clean TiN(100) slab, Sn atom (bonded to 4 N) of intact adsorbed Sn(NMe2)4, coverage = 0.86/nm2 / RPBE ΔSCF on r²SCAN+rVV10 geometries (remark: its lab check passed, but had no case like this; its calibration, in a metal, may not carry over; at best metastable, as a reacted form is lower) / Sn 3d5/2 binding energy (referenced to the Fermi level, calibrated to one measured line) 486.75 eV